In experiments on ZnTiO3 (R-3), the band gap is 3.06 eV. OFR2 gives zinc titanium oxide (ZnTiO3) (#36) a calculated energy gap of 2.5 eV. HSE06 predicts that In2Si2O7 (C2/m) (-1% uniaxial strain along [001]) has a calculated direct gap Eg,dir of 4.809 eV, a strain energy per atom of 0.587 meV/atom and a uniaxial normal stress (compression negative) of -1.563 GPa.